First-principles data

compound & symmetry & functional & remark & net magnetization [μB per atom] \\
\hline
Sr2In3N2 & Immm & r²SCAN & - & 0.0 \\
CaCuMgVSe4 & P-1 & r²SCAN & the magnetic order is undecided & 0.1 \\
Ta2MoN5 & P-1 & r²SCAN & - & 0.0 \\
Be3Zn3P4 & P-43m & r²SCAN & - & 0.0 \\
TbInZrS5 & Cmc21 & r²SCAN+rVV10 & 4f moments left out & 0.0 \\
YGa3Ge & Pnma & r²SCAN & - & 0.0 \\
Mn3P & Pm-3m & r²SCAN & - & 0.6 \\
VSBr & Pmmn & r²SCAN+rVV10 & - & 0.7 \\